Computed values

## Li on a GaP(100) substrate
r2SCAN results
areal energy density of the interface: -2.53 J m⁻²

## Y$_{3}$Si$_{5}$ on a Si(111) substrate, with interfacial Mo
r2SCAN results
areal energy density of the interface: 0.652 J m⁻²